DFT results

| Compound | Space group | System | Functional | Remark | E_f [eV per atom] |
|---|---|---|---|---|---|
| Li4AgCuSb2 | R3m | - | DFT-PBEsol | doubtful: it includes the strain energy of another functional's geometry | -0.4 |
| Bi1 S1 Sb1 Te2 | R3m, rhombohedral | - | PET-MAD-S 1.6+D3(BJ) (machine-learned potential) | - | -0.3 |
| N1 Nb1 O1 | I4₁md, tetragonal | - | SCAN | doubtful: it includes the strain energy of another functional's geometry | -2.0 |
| Pd1 Pt3 Si2 | C222, orthorhombic | - | DFT (LDA) | doubtful: it includes the strain energy of another functional's geometry | -0.7 |
| Bi2Sb2SeTe5 | C2/m | - | r²SCAN+D3(BJ) | - | -0.2 |
| ordered Mg₀.₅Zn₀.₅Br₂ | P2/m, monoclinic | sheet, 1 layer | PBE+D3(BJ) | - | -1.3 |
| Mo2 Se8 Sn1 Ta1 | P6̄m2, hexagonal | - | DFT (LDA) | - | -0.5 |
| Bi1 Li2 O6 Sb1 | R3, rhombohedral | - | DFT-PBE | - | -1.4 |
| ordered PbTe₀.₂₅S₀.₂₅Se₀.₅ | I4/mmm, tetragonal | - | revPBE | - | -0.5 |
| Ge2 Hf1 Pt1 | Pmn2₁, orthorhombic | - | DFT-PBEsol | doubtful: it includes the strain energy of another functional's geometry | -0.5 |
| ordered Si₀.₅Ge₀.₅O₂ | P6₃mc, hexagonal | - | rSCAN | doubtful: it includes the strain energy of another functional's geometry | -2.3 |
| Ge6 Si5 Sn1 | P3m1, trigonal | - | DFT-PBE | - | 0.1 |
| Ga2LaYO6 | R32 | - | LAK | doubtful: it includes the strain energy of another functional's geometry | -3.0 |
| ordered CdS₀.₂Se₀.₈ | Imm2, orthorhombic | - | PBE+D3(BJ) | doubtful: it includes the strain energy of another functional's geometry | -0.6 |
| Mo1 S8 V1 W2 | P3m1, trigonal | - | DFT (LDA) | doubtful: it includes the strain energy of another functional's geometry | -1.1 |
| F1 H3 Na4 | Pm3̄m, cubic | - | PW91 | - | -0.8 |